DFT results

Q: What does ωB97X-D3(BJ) give for gaseous GeMe3(StBu)⁺ (doublet, cation of: (tert-butanethiolato)trimethylgermane)?
A: The Hirshfeld charge on the Ge atom is 0.45 e, the Hirshfeld charge on each methyl ligand is 0.00 e, the Hirshfeld charge on the tert-butanethiolato ligand is 0.54 e, the Hirshfeld spin population on the Ge atom is 0.03, the Hirshfeld spin population on each methyl ligand is 0.01 and the Hirshfeld spin population on the tert-butanethiolato ligand is 0.94.

Q: What does r2SCAN+rVV10 give for AlCl3 on Si(100)(2×1) with a single OH and a single H on each dimer, the OH groups aligned on one side of the row (non-dissociative adsorption, θ = 0.85 nm⁻²)?
A: The deformation energy of the surface is 0.35 eV, the deformation energy of the adsorbate is 0.47 eV, the interaction energy of the deformed adsorbate and surface is -2.82 eV, the nonlocal dispersion term of the adsorption energy is -0.32 eV, the zero-point energy change on adsorption is 0.03 eV and the highest harmonic wavenumber of the adsorbate is 571 cm-1.

Task: estimate the r2SCAN+rVV10 result for AlMe3 adsorbed on Pt(111), with a quarter layer of O in fcc hollows (2×2) (non-dissociative adsorption, θ = 0.94 nm⁻²) (remark: not checked against measurements; at best metastable, as a reacted form is lower in r2SCAN+rVV10).
Answer: adsorption energy (against half a free Al2Me6 molecule) -0.40 eV

Q: What does ωB97M-V//ωB97X-D3(BJ) give for the gas-phase reaction Si(CH3)2(N(CH3)2)2 + SiF(OH)(OSiH3)2 → Si(CH3)2(N(CH3)2)(OSiF(OSiH3)2) + HN(CH3)2 (second reactant: a molecular model of a silanol beside a fluoride; surface modeled: silica) (remark: not checked against measurements; part of the path wasn't followed, so the barrier may be higher)?
A: The activation enthalpy at 298 K (from separated reactants, singlet path) is 13.1 kJ/mol.

Task: estimate the rev-vdW-DF2 result for an overlayer of CO on the TiSi2(131) slab terminated by both Si and Ti atoms (Strukturbericht C54, bulk axes a < b < c) (slab area 1.11 × 10⁻¹⁴ cm² per cell) (remark: not checked against measurements).
Answer: mean adsorption energy per adsorbate (negative if bound) (12.7 per nm²) -1.01 eV

Q: What does TASK give for an O vacancy near the interface of amorphous Al2O3 on amorphous SiO2 (0.5 Å into the amorphous Al2O3 from interface 2, at a site bonded to 3 Al) (remark: one site in one model; a metastable level in HSE06; includes a wider rearrangement of the stack; not converged with the cell's size; a lower structure may be missing; the same calculation in HSE06 missed its lab check)?
A: The transition level above valence band of amorphous Al2O3 (+2/+1) is 3.82 eV.

Task: estimate the DFT (r2SCAN) result for the Mo-terminated A15 Mo3Si(001) / 7 Cl atoms per nm² / Mo2Si-terminated A15 Mo3Si(001) junction (listed from the bottom up, close-packed rows parallel) (remark: this method missed its lab check; an idealized interface; a lower structure may exist).
Answer: work of separation (at the weakest cut) 1.49 J/m²

Task: estimate the r2SCAN+rVV10 result for tetrakis(dimethylamido)hafnium adsorbed on a full inhibitor layer of CF3COOH (bound by CF3COOH + OH* → C2O2F3* + H2O; 4.2 per nm²), less one molecule per cell, on amorphous HfO2 surface bearing 6.7 OH groups per nm² (1.19 nm² of surface per supercell) (remark: one patch of a glass that a learned potential made).
Answer: shortest distance from the molecule's H to the surface's H 2.05 Å, height of the precursor's Hf above the undisturbed layer's top heavy atom 0.7 Å and net Bader charge of the adsorbed molecule 0.08 e

Task: estimate the r2SCAN with semicore states result for an In atom (bonded to 6 O at 2.10 to 2.53 Å) in amorphous 5:1:6 indium-gallium-zinc oxide (undefected host, quenched structure no. 3) (remark: such values missed their lab check, which had only other elements; a learned potential made the glass).
Answer: quadrupole coupling C_Q of ¹¹⁵In 344 MHz

Task: estimate the hybrid DFT (HSE06) result for W on Se's site beside a vacancy of Se in the same plane in free-standing monolayer 2H-WSe2 (remark: such values missed their lab check).
Answer: transition level above valence band (+2/+1) -0.47 eV, transition level below conduction band (+2/+1) 2.54 eV, transition level relative to the vacuum level (+2/+1) -5.94 eV, transition level above valence band (+1/0) 0.36 eV, transition level below conduction band (+1/0) 1.71 eV and transition level relative to the vacuum level (+1/0) -5.11 eV

Q: What does r2SCAN+rVV10 give for CO2 adsorbed on bare α-Al2O3(0001) (coverage 0.73 per nm², intact)?
A: The net Bader charge on the adsorbate is -0.34 e and the vacuum level shift on adsorption is 0.21 eV.

Task: estimate the HSE06-D3(BJ)//r2SCAN+rVV10 result for the reaction In(HCOO)* + F* + HCOOH(g) → In(HCOO)2* + HF(g) at a top In atom (originally bonded to 3 O and 3 F) on fluorinated In2O3(111) surface of the bixbyite phase at a F coverage of 3.4 nm⁻² (periodic surface cell, 1.78 nm² in area) (remark: not checked against measurements; a state may be metastable).
Answer: reaction energy of the ligand's uptake -0.05 eV

Task: estimate the B2GP-PLYP-D3(BJ)//ωB97X-D3(BJ) result for gaseous Co(CO)3(NO) (name: tricarbonyl(nitrosyl)cobalt).
Answer: vertical ionization energy 8.23 eV

Task: estimate the transition-state theory on RPBE//r2SCAN+rVV10 result for the reaction AsH3(g) → AsH2* + H* (dissociative adsorption) at the two atoms of one dimer (bare Si and bare Si) on clean Si0.5Ge0.5(001)-(2×1) strained to Si (−2.0%) (slab model with a 2.36 nm² lateral cell) (remark: r2SCAN+rVV10 missed its lab check on barriers; one random arrangement of the alloy).
Answer: log10 of the rate of crossing the barrier in s⁻¹ (from the gas at 1 Torr, per free site, 400 °C) 0.1, log10 of the rate of crossing the barrier in s⁻¹ (from the gas at 1 Torr, per free site, 600 °C) 0.7, log10 of the rate of crossing the barrier in s⁻¹ (from the gas at 1 Torr, per free site, 800 °C) 1.1, log10 of the rate of crossing the barrier in s⁻¹ (from the gas at 1 Torr, per free site, 1000 °C) 1.4, log10 of the rate constant of crossing the barrier in s⁻¹ (from the adsorbed state, 400 °C) 7.8 and log10 of the rate constant of crossing the barrier in s⁻¹ (from the adsorbed state, 600 °C) 8.9

Q: What does DFT (r2SCAN) give for an O atom (bonded to 4 In; 3.72 Å from the defect) at interstitial H (charge -1; as a hydroxyl; nearest metals In at 2.5 Å, In at 2.7 Å, Zn at 2.8 Å, Zn at 2.8 Å and In at 2.9 Å) in amorphous 2:1:1 indium-gallium-zinc oxide (remark: such values missed their lab check; a learned potential made the glass; the structure isn't a minimum in HSE06; metals trap two of the electrons, and in HSE06 such forms are almost never as stable as charge +1; includes a lasting rearrangement of the glass)?
A: The quadrupole coupling C_Q of ¹⁷O is -2.81 MHz and the field-gradient asymmetry η is 0.54.

Task: estimate the RPBE//rev-vdW-DF2 result for the reaction Ni(CH3N(CH3)CH2C(CH3)O)* → Ni* + CH3N(CH3)CH2C(CH3)O* on Ni/Si-terminated NiSi(111) (remark: the barrier may be too low, as DFT didn't follow the whole path).
Answer: activation barrier from the adsorbed reactant 0.80 eV